[GGA-PBE] HfSi₃C₄ [P4̄m2, #115], using the TiSi₃C₄ cell parameters: calculated smallest direct gap = 0.846 eV
[GGA-PBE] NiPt [P6̄m2, #187] (remark: doubtful): mean Fermi velocity = 2.345 10⁵ m/s
[GGA-PBEsol] YSc4AlN6 [Pm], +3.6% shear strain between [001] and [010]: mean distance to the nearest neighbour = 2.163 Å, shortest distance from Al to its first shell of neighbours = 2.096 Å, longest distance from Al to its first shell of neighbours = 2.215 Å
[PBE+U] BaMn₂O₄ [Cmcm, #63]: lattice constant a = 8.595 Å, lattice constant b = 23.28 Å, lattice constant c = 4.152 Å
[GGA-PBEsol] TaS (tantalum monosulfide) [P6̄m2, #187]: volume = 15.0 Å³/atom
[DFT-LDA] EuSrSe₂ [P4/mmm, #123]: calculated band gap = 0.00 eV
[CHGNet 0.3.0 (machine-learned potential)] CeB₃C₃ [R3m, #160], (0001) in-plane biaxial strain of +1.5% (remark: doubtful: it relaxed to a cell whose proportions differ from the given one's by over 8%): volume = 9.6 Å³/atom
[LDA+U] TiSiO4 [Cmmm]: hole mass (harmonic mean over directions) = 1.641 m_e, shear modulus (Hill average) = 156.2 GPa, Young's modulus (Hill average) = 394.4 GPa
[GGA-PBEsol] bcc potassium: bulk modulus = 4 GPa [expt.: bulk modulus = 3.1 GPa (isothermal, static compression)]
[r²SCAN] YSc₂N₃ [Immm, #71], under uniaxial strain of +0.5% in the [100] direction: volume = 12.6 Å³/atom
[r²SCAN] Ca₃Cu₈ [Im3̄m, #229]: volume = 16.8 Å³/atom
[GGA-PBE] ScNbO₄ (scandium niobate) [Cmmm, #65]: lowest optical phonon at the zone centre (negative if imaginary) = -149.6 cm⁻¹